* cubic Sc$_4$C$_3$ in I$\bar{4}$3d: Meep, on r²SCAN with the gap of HSE06 wire-grid extinction ratio at 248 nm 38.4 dB, wire-grid transmittance at 248 nm 43 %
* YNi4Zn8 in I4/mmm: r²SCAN computed band gap 0.00 eV
* In4GeSe4 in Pa-3: r²SCAN+rVV10 net magnetic moment 0.00 μB/atom
* Ga2Al4O9 in P-3c1: r²SCAN net magnetic moment 0.00 μB/atom
* Cu23Ag17 in P1, (01-1) surface: r²SCAN surface energy 1.22 J/m2
* rhombohedral Ba$_2$N in R$\bar{3}$m: r²SCAN+rVV10 plasma frequency along a 2.60 eV, plasma frequency along b 2.60 eV, plasma frequency along c 0.74 eV, highest plasma frequency of any direction 2.60 eV
* Ga3SiCN3 in Pm: r²SCAN bulk modulus 188 GPa
* LiZn3Ga in Cmcm: r²SCAN ratio of the second-greatest to the greatest of the three principal plasma energies 0.88, share of sunlight that a flat surface absorbs 31 %, transmittance of daylight through a film 200 nm thick 0.00 %, plasmonic quality −ε1/ε2 at 555 nm 0.25, reflectance at 555 nm 67 %, contrast of the reflectance between polarisations at 555 nm 12 points
* orthorhombic Ti$_3$SiO in Cmcm: isotropic Eliashberg theory in r²SCAN superconducting temperature by isotropic Eliashberg theory 0.0 K
* CaScO(BO3) in Pnma: r²SCAN lattice thermal conductivity along a at 300 K by the Boltzmann equation in r2SCAN 2.53 W/(m K), lattice thermal conductivity along b at 300 K by the Boltzmann equation in r2SCAN 4.24 W/(m K), lattice thermal conductivity along c at 300 K by the Boltzmann equation in r2SCAN 2.81 W/(m K), free path beyond which half of the heat is carried at 300 K by the Boltzmann equation in r2SCAN 9.5 nm, mean lattice thermal conductivity with one isotope of each element at 300 K by the Boltzmann equation in r2SCAN 3.30 W/(m K), share of the heat-carrying phonons' scattering that is by four-phonon collisions at 300 K by the Boltzmann equation in r2SCAN 13.8 %
* tetragonal CaY$_2$O$_2$ in I4/mmm: PBEsol volume 25.4 Å³/atom
* MgTi4N5 in C2/m: r²SCAN width of the hyperbolic range of photon energy 0.00 eV, chroma C* 23, lightness L* 55, redness a* 22, yellowness b* 6, least plasma energy over polarisations 4.29 eV